Calculated properties

DFT (r2SCAN) gives Pb4SSeTe2 (Pm) a harmonic mean of the directional hole effective masses of 0.147 m₀.
vdW-DF3-opt1 gives Zn₄AsPN₆ (No. 8) a harmonic mean of the directional hole effective masses of 0.851 m₀ and an alloy formation enthalpy from the Cmc21 parent compounds Zn₂PN₃ and Zn₂AsN₃ of 4.722 meV per atom.